DFT results

ZB GaAs, C<sub>As</sub>-Sn<sub>Ga</sub> complex, charge 0, atom: As with 3 Ga at 2.46 to 2.48 Å and 1 Sn at 2.64 Å, 2.6 Å from the defect
functional: r²SCAN ΔSCF
remark: such values missed their lab check; one k-point can split like atoms by about 0.3 eV
As 3d core-level shift (CLS) referenced to the ideal bulk crystal: 0.17 eV
initial-state As 3d binding-energy shift with respect to the pristine crystal: 0.22 eV
screening contribution to the As 3d binding-energy shift with respect to the pristine crystal: -0.05 eV